First-principles data

## Sc2Mn4Al3C3 [C2/c]
r2SCAN meta-GGA results
remark: metallic, and in good metals electrons carry most of the heat
bulk over shear modulus: 1.03
longitudinal sound speed: 7.48 km/s
transverse sound speed: 4.86 km/s
mean sound speed: 5.33 km/s
Debye temperature: 684 K
minimum lattice thermal conductivity: 1.8 W/(m K)

## BaMnGe [P4/nmm]
r2SCAN meta-GGA results
remark: metallic, and in good metals electrons carry most of the heat
bulk over shear modulus: 1.30
longitudinal sound speed: 3.37 km/s
transverse sound speed: 2.07 km/s
mean sound speed: 2.29 km/s
Debye temperature: 227 K
minimum lattice thermal conductivity: 0.47 W/(m K)

## BaCa2Mg2Sn2 [R-3m, rhombohedral]
r2SCAN meta-GGA results
remark: metallic, and in good metals electrons carry most of the heat
bulk over shear modulus: 1.34
longitudinal sound speed: 4.14 km/s
transverse sound speed: 2.53 km/s
mean sound speed: 2.80 km/s
Debye temperature: 265 K
minimum lattice thermal conductivity: 0.52 W/(m K)

## K2PdS8O26 [P-1, triclinic]
r2SCAN meta-GGA results
bulk over shear modulus: 2.28
longitudinal sound speed: 2.99 km/s
transverse sound speed: 1.57 km/s
mean sound speed: 1.76 km/s
Debye temperature: 214 K
minimum lattice thermal conductivity: 0.57 W/(m K)

## Ba2NbO(PO4)2F [P21, monoclinic]
r2SCAN meta-GGA results
bulk over shear modulus: 1.70
longitudinal sound speed: 4.44 km/s
transverse sound speed: 2.55 km/s
mean sound speed: 2.83 km/s
Debye temperature: 339 K
minimum lattice thermal conductivity: 0.86 W/(m K)

## Sc2Fe3Al [P63/mmc, hexagonal]
r2SCAN meta-GGA results
remark: metallic, and in good metals electrons carry most of the heat
bulk over shear modulus: 1.53
longitudinal sound speed: 6.12 km/s
transverse sound speed: 3.61 km/s
mean sound speed: 4.00 km/s
Debye temperature: 480 K
minimum lattice thermal conductivity: 1.2 W/(m K)

## Zr5TiZn4 [P4/mmm]
r2SCAN meta-GGA results
remark: metallic, and in good metals electrons carry most of the heat
bulk over shear modulus: 2.61
longitudinal sound speed: 4.93 km/s
transverse sound speed: 2.48 km/s
mean sound speed: 2.78 km/s
Debye temperature: 311 K
minimum lattice thermal conductivity: 0.78 W/(m K)

## Pd12Au3Ge [P4/mmm, tetragonal]
r2SCAN meta-GGA results
remark: metallic, and in good metals electrons carry most of the heat
bulk over shear modulus: 4.50
longitudinal sound speed: 4.17 km/s
transverse sound speed: 1.73 km/s
mean sound speed: 1.96 km/s
Debye temperature: 234 K
minimum lattice thermal conductivity: 0.69 W/(m K)

## V2Mo7 [P-3m1]
r2SCAN meta-GGA results
remark: metallic, and in good metals electrons carry most of the heat
bulk over shear modulus: 2.30
longitudinal sound speed: 6.55 km/s
transverse sound speed: 3.44 km/s
mean sound speed: 3.84 km/s
Debye temperature: 463 K
minimum lattice thermal conductivity: 1.2 W/(m K)

## half-Heusler NbCoGe
r2SCAN meta-GGA results
bulk over shear modulus: 1.80
longitudinal sound speed: 6.44 km/s
transverse sound speed: 3.64 km/s
mean sound speed: 4.05 km/s
Debye temperature: 486 K
minimum lattice thermal conductivity: 1.2 W/(m K)

## Pd2ZnIn [P4/mmm]
r2SCAN meta-GGA results
remark: metallic, and in good metals electrons carry most of the heat
bulk over shear modulus: 4.82
longitudinal sound speed: 4.22 km/s
transverse sound speed: 1.70 km/s
mean sound speed: 1.93 km/s
Debye temperature: 229 K
minimum lattice thermal conductivity: 0.68 W/(m K)

## Nd2BC [C2/m, monoclinic]
r²SCAN+rVV10 results
remark: metallic, and in good metals electrons carry most of the heat
bulk over shear modulus: 1.95
longitudinal sound speed: 3.82 km/s
transverse sound speed: 2.11 km/s
mean sound speed: 2.35 km/s
Debye temperature: 251 K
minimum lattice thermal conductivity: 0.58 W/(m K)

## Ca2CuZn [Amm2, orthorhombic]
r2SCAN meta-GGA results
remark: metallic, and in good metals electrons carry most of the heat
bulk over shear modulus: 2.30
longitudinal sound speed: 4.08 km/s
transverse sound speed: 2.14 km/s
mean sound speed: 2.39 km/s
Debye temperature: 244 K
minimum lattice thermal conductivity: 0.54 W/(m K)

## TiW3(PO4)6 [P1, triclinic]
r²SCAN+U results
bulk over shear modulus: 1.40
longitudinal sound speed: 4.95 km/s
transverse sound speed: 3.00 km/s
mean sound speed: 3.31 km/s
Debye temperature: 411 K
minimum lattice thermal conductivity: 1.1 W/(m K)

## C5H6N4O [P21, monoclinic]
r²SCAN+rVV10 results
bulk over shear modulus: 2.10
longitudinal sound speed: 4.37 km/s
transverse sound speed: 2.36 km/s
mean sound speed: 2.63 km/s
Debye temperature: 382 K
minimum lattice thermal conductivity: 1.2 W/(m K)

## BaIrPdGe2 [I-4m2, tetragonal]
r2SCAN meta-GGA results
remark: metallic, and in good metals electrons carry most of the heat
bulk over shear modulus: 2.26
longitudinal sound speed: 3.49 km/s
transverse sound speed: 1.84 km/s
mean sound speed: 2.06 km/s
Debye temperature: 218 K
minimum lattice thermal conductivity: 0.51 W/(m K)

## C4H14CdCl4N2 [P21/c]
r²SCAN+rVV10 results
bulk over shear modulus: 2.67
longitudinal sound speed: 4.13 km/s
transverse sound speed: 2.06 km/s
mean sound speed: 2.31 km/s
Debye temperature: 315 K
minimum lattice thermal conductivity: 0.96 W/(m K)

## Y2Ru2Si2B [C2/m, monoclinic]
r2SCAN meta-GGA results
remark: metallic, and in good metals electrons carry most of the heat
bulk over shear modulus: 1.79
longitudinal sound speed: 6.03 km/s
transverse sound speed: 3.41 km/s
mean sound speed: 3.80 km/s
Debye temperature: 438 K
minimum lattice thermal conductivity: 1.1 W/(m K)

## MgCu8In3 [R3m, rhombohedral]
r2SCAN meta-GGA results
remark: metallic, and in good metals electrons carry most of the heat
bulk over shear modulus: 2.36
longitudinal sound speed: 4.66 km/s
transverse sound speed: 2.42 km/s
mean sound speed: 2.71 km/s
Debye temperature: 332 K
minimum lattice thermal conductivity: 0.89 W/(m K)

## Sc5Co4Pd [P4/mmm, tetragonal]
r2SCAN meta-GGA results
remark: metallic, and in good metals electrons carry most of the heat
bulk over shear modulus: 1.69
longitudinal sound speed: 5.61 km/s
transverse sound speed: 3.23 km/s
mean sound speed: 3.59 km/s
Debye temperature: 424 K
minimum lattice thermal conductivity: 1.1 W/(m K)

## Sr2Fe2Ge2C [C2/m, monoclinic]
r2SCAN meta-GGA results
remark: metallic, and in good metals electrons carry most of the heat
bulk over shear modulus: 1.54
longitudinal sound speed: 4.10 km/s
transverse sound speed: 2.42 km/s
mean sound speed: 2.68 km/s
Debye temperature: 295 K
minimum lattice thermal conductivity: 0.68 W/(m K)

## Sr2Ir3PdGa4 [P-4m2, tetragonal]
r2SCAN meta-GGA results
remark: metallic, and in good metals electrons carry most of the heat
bulk over shear modulus: 3.23
longitudinal sound speed: 4.09 km/s
transverse sound speed: 1.91 km/s
mean sound speed: 2.15 km/s
Debye temperature: 240 K
minimum lattice thermal conductivity: 0.62 W/(m K)

## SrPb(OH)2Br2 [Cm]
r2SCAN meta-GGA results
bulk over shear modulus: 2.23
longitudinal sound speed: 3.00 km/s
transverse sound speed: 1.59 km/s
mean sound speed: 1.78 km/s
Debye temperature: 196 K
minimum lattice thermal conductivity: 0.47 W/(m K)

## Sc2TiNiIr2Al3 [Amm2, orthorhombic]
r2SCAN meta-GGA results
remark: metallic, and in good metals electrons carry most of the heat
bulk over shear modulus: 2.45
longitudinal sound speed: 5.45 km/s
transverse sound speed: 2.80 km/s
mean sound speed: 3.14 km/s
Debye temperature: 372 K
minimum lattice thermal conductivity: 0.98 W/(m K)

## Pd5SnSe [P4/mmm]
r2SCAN meta-GGA results
remark: metallic, and in good metals electrons carry most of the heat
bulk over shear modulus: 4.84
longitudinal sound speed: 4.16 km/s
transverse sound speed: 1.68 km/s
mean sound speed: 1.90 km/s
Debye temperature: 221 K
minimum lattice thermal conductivity: 0.64 W/(m K)

## BaCaAl [I4mm, tetragonal]
r2SCAN meta-GGA results
remark: metallic, and in good metals electrons carry most of the heat
bulk over shear modulus: 1.48
longitudinal sound speed: 3.55 km/s
transverse sound speed: 2.11 km/s
mean sound speed: 2.34 km/s
Debye temperature: 207 K
minimum lattice thermal conductivity: 0.38 W/(m K)

## La2RhRuO8 [P-1, triclinic]
r2SCAN meta-GGA results
bulk over shear modulus: 2.02
longitudinal sound speed: 5.01 km/s
transverse sound speed: 2.74 km/s
mean sound speed: 3.05 km/s
Debye temperature: 376 K
minimum lattice thermal conductivity: 1.0 W/(m K)

## PbCdOCl2 [P21/c, monoclinic]
r2SCAN meta-GGA results
bulk over shear modulus: 2.28
longitudinal sound speed: 2.87 km/s
transverse sound speed: 1.51 km/s
mean sound speed: 1.69 km/s
Debye temperature: 177 K
minimum lattice thermal conductivity: 0.41 W/(m K)

## Ba3Cu2Al9 [Immm, orthorhombic]
r2SCAN meta-GGA results
remark: metallic, and in good metals electrons carry most of the heat
bulk over shear modulus: 1.32
longitudinal sound speed: 5.00 km/s
transverse sound speed: 3.07 km/s
mean sound speed: 3.39 km/s
Debye temperature: 353 K
minimum lattice thermal conductivity: 0.76 W/(m K)

## CuMnIrS4 [Imma, orthorhombic]
r2SCAN meta-GGA results
remark: metallic, and in good metals electrons carry most of the heat
bulk over shear modulus: 2.27
longitudinal sound speed: 5.16 km/s
transverse sound speed: 2.72 km/s
mean sound speed: 3.04 km/s
Debye temperature: 352 K
minimum lattice thermal conductivity: 0.89 W/(m K)

## InU3O10 [P-1, triclinic]
r²SCAN+U results
bulk over shear modulus: 2.41
longitudinal sound speed: 5.05 km/s
transverse sound speed: 2.61 km/s
mean sound speed: 2.92 km/s
Debye temperature: 351 K
minimum lattice thermal conductivity: 0.93 W/(m K)

## DyRh2B2C [I4/mmm, tetragonal]
r2SCAN meta-GGA results
remark: metallic, and in good metals electrons carry most of the heat
bulk over shear modulus: 3.97
longitudinal sound speed: 5.63 km/s
transverse sound speed: 2.45 km/s
mean sound speed: 2.76 km/s
Debye temperature: 357 K
minimum lattice thermal conductivity: 1.1 W/(m K)